{"compound": "LaLuCu2O2Se2", "space_group": "P4mm", "system": "-2% biaxial strain in the (100) plane", "method": "DFT-r2SCAN", "calculated smallest direct gap [eV]": 1.475}
{"compound": "Ca₂PdCuAl₄", "space_group": "Amm2", "method": "DFT-HSE06", "calculated band gap [eV]": 0.00}
{"compound": "W₂TiSiC₄", "space_group": "P3m1", "system": "+2% equibiaxial strain in (0001), other strain components zero", "method": "PBEsol+DMFT", "calculated band gap [eV]": 0.00}
{"compound": "Ga2Al4P3Sb3", "space_group": "P-4m2", "method": "DFT-r2SCAN", "electron effective mass [electron masses]": 0.19}
{"compound": "AgCuSi", "space_group": "F-43m", "method": "DFT-HSE06", "density of states within about 0.2 eV of the Fermi level [states/eV per atom]": 0.316, "mean Fermi velocity [10⁵ m/s]": 12.91}
{"compound": "ScAu₄Sn", "space_group": "F4̄3m", "method": "DFT-HSE06", "calculated band gap [eV]": 0.00}
{"compound": "CsRbO₂Cl", "space_group": "Cm", "method": "WC", "density of states within about 0.2 eV of the Fermi level [states/eV per atom]": 1.862}
{"compound": "TaHfC₂", "space_group": "R3m", "method": "DFT-r2SCAN", "resistivity times mean free path, ρλ (in the basal plane) [10⁻¹⁶ Ω m²]": 10.11, "resistivity times mean free path, ρλ (along c) [10⁻¹⁶ Ω m²]": 26.02}